{"formula": "ordered CdS₀.₅Se₀.₂₅Te₀.₂₅", "sg": "R3m", "case": "+2% biaxial strain in (0001), no Poisson relaxation", "xc": "PBEsol", "E_strain [meV per atom]": 7.009, "average of the two in-plane principal stresses (tension taken as positive) [GPa]": 2.178}
{"formula": "Sc₅InN₆", "sg": "C2/m", "xc": "LDA", "remark": "doubtful: the k-points may have missed a band edge, or a crossing of bands", "electron band mass [mₑ]": 0.34}
{"formula": "AuMnV₂O₇", "sg": "C2", "xc": "optB88-vdW", "net magnetic moment μ [μB/atom]": 0.36}
{"formula": "CoNiTe₂", "sg": "P3̄m1", "case": "uniaxial [0001] strain of -1%", "xc": "PBE", "lowest ω_opt(Γ) (< 0 if imaginary) [cm⁻¹]": 87.56}
{"formula": "ordered WSe₁.₂₅Te₀.₇₅", "sg": "Cm", "xc": "rVV10", "remark": "doubtful", "electron band mass [mₑ]": 0.42}
{"formula": "NdMnSn", "sg": "P6₃mc", "xc": "PBE", "E_form [eV/atom]": -0.32}
{"formula": "La₃NbO₇", "sg": "Cmcm", "case": "under biaxial strain of -1.2% in the (001) plane", "xc": "PBEsol", "calculated smallest valence-to-conduction band gap at the same k-point [eV]": 2.967}
{"formula": "Al2AsSb", "sg": "R3m", "xc": "r2SCAN", "Hill shear modulus [GPa]": 37.40, "VRH-averaged elastic modulus E [GPa]": 93.84, "C11 [GPa]": 118.9, "C12 [GPa]": 37.62, "C13 [GPa]": 32.38}
{"formula": "Ta3VO10", "sg": "Pm", "case": "+1.6% biaxial strain in the (001) plane, other dimensions held", "xc": "PBEsol", "calculated smallest valence-to-conduction band gap at the same k-point [eV]": 1.495}
{"formula": "defect chalcopyrite ZnGa₂S₄", "xc": "AM05", "volume [A^3/atom]": 20.8}
{"formula": "ScGaO₃", "sg": "Pnma", "xc": "HSE06", "calculated band gap [eV]": 6.15}
{"formula": "Hf₂N₂S", "sg": "P6₃/mmc", "xc": "PBEsol", "C13 [GPa]": 106.2, "C33 [GPa]": 277.5, "C44 [GPa]": 84.95, "Poisson's ratio (Voigt–Reuss–Hill average)": 0.310, "longitudinal sound speed in the polycrystalline material [km s⁻¹]": 5.349, "transverse elastic wave velocity in the polycrystal [km s⁻¹]": 2.809}
{"formula": "ordered Hf₀.₅Ti₀.₅O₂", "sg": "P4̄m2", "xc": "GW (G0W0 from PBE)", "calculated band gap [eV]": 3.95, "experimental value": "Hf0.5Ti0.5O2 (orthorhombic, Pbcn): optical gap = 3.42 eV (film, annealed, indirect allowed transition, XPS Hf:Ti 0.38:0.62, optical absorption)"}
{"formula": "CdSnSe₂Te", "sg": "R3m", "xc": "LDA", "density of states within about 0.2 eV of the Fermi energy [states/eV per atom]": 0.461}
{"formula": "Eu₂HgAl", "sg": "Fm3̄m", "xc": "r2SCAN", "remark": "doubtful", "density of states within about 0.2 eV of the Fermi energy [states/eV per atom]": 1.476, "spin polarization P close to the Fermi level [%]": 56.84}
{"formula": "NaCu₃O₂", "sg": "R3̄m", "xc": "PBE", "direction-averaged hole mass mh (harmonic mean) [mₑ]": 0.903}